Q: What does SevenNet-0 (machine-learned potential) give for Ga4Al3PAs6 (space group R3m)?
A: The volume is 23.2 Å³ per atom.

Q: What does HSE06 hybrid DFT give for ordered AlP0.4As0.6 (space group I-4m2) (at 1 GPa)?
A: The volume is 21.6 Å³ per atom.

Q: What does r2SCAN meta-GGA give for PdAu3Sn6 (space group P3m1) (-2.4% biaxial strain in the (0001) plane)?
A: The volume is 23.2 Å³ per atom.

Task: estimate the r2SCAN meta-GGA result for CsPO2 (space group P3121).
Answer: volume 23.2 Å³ per atom